We ran HSE06 on r2SCAN geometries on Sc on Cd's site at the intrinsic stacking fault on (111) in cadmium telluride (CdTe) (No. 216) (charge +1) (remark: not checked against measurements) and found that its dopant segregation energy at the site closest to the fault plane, taken from the side of the polar fault with the lower dopant energy, negative values meaning segregation is favored is -0.020 eV.
We ran RPBE on r2SCAN geometries on Ir on Rh's site at the coherent twin boundary on (111) in rhodium (Rh) (No. 225) (remark: not checked against measurements) and found that its segregation energy at the site closest to the fault plane (negative = bound) is 0.009 eV and its ΔE_seg (most favorable site near the fault, negative = segregation favored) is -0.005 eV.
When Se on P's site at the intrinsic stacking fault on (111) in indium phosphide (InP) (No. 216) (charge +1) is calculated with r2SCAN (VASP) (remark: not checked against measurements; uncertain by about 0.005 eV from the potential step across the fault), the dopant segregation energy at the site closest to the fault plane, taken from the side of the polar fault with the lower dopant energy, negative values meaning segregation is favored is 0.008 eV and the minimum segregation energy over sites near the planar fault, for the side of the polar fault on which the defect has the lower energy, negative if bound to the fault is -0.007 eV.
We ran r2SCAN+rVV10 on rescaled rev-vdW-DF2 geometries on As substituting for one Co atom at a depth of 0.9 Å in Co/Si-terminated CoSi(100) (As relaxes off the site) (remark: the same calculation in rev-vdW-DF2 missed its lab check on pure metals; the slab may have a lower magnetic state) and found that its E_segr from a like site at 4.3 Å depth to this site (negative if exothermic) is -4.68 eV.
When S on W's site at the top of the slip by 1/2[1-11] on (110) in tungsten (W) (No. 229) is calculated with RPBE on r2SCAN geometries (remark: not checked against measurements; a lower structure may be missing), the segregation energy at the site closest to the fault plane (negative = bound) is -1.136 eV.
We ran HSE06 on r2SCAN geometries on N on Si's site at the coherent twin boundary on (111) in silicon carbide (SiC) (No. 216) (a rotation twin, charge +1) (remark: not checked against measurements) and found that its dopant segregation energy at the site closest to the fault plane, taken from the side of the polar fault with the lower dopant energy, negative values meaning segregation is favored is 0.143 eV and its minimum segregation energy over sites near the planar fault, for the side of the polar fault on which the defect has the lower energy, negative if bound to the fault is -0.003 eV.
When Sc on Cu's site at the top of the slip by 1/2[1-10] on (110) in Cu (Fm-3m) is calculated with PBEsol on r2SCAN geometries (remark: not checked against measurements; the reference site may not be converged), the segregation energy at the site closest to the fault plane (negative = bound) is -0.255 eV.
We ran r2SCAN+rVV10 on rescaled rev-vdW-DF2 geometries on O in place of one Ti atom 2.2 Å below the TiN(100) surface (O relaxes off the site) (remark: the same calculation in rev-vdW-DF2 missed its lab check on pure metals; run without spin, though it may be magnetic; reference state: run without spin, though it may be magnetic) and found that its E_segr from a like site at 4.2 Å depth to this site (negative if exothermic) is -1.30 eV.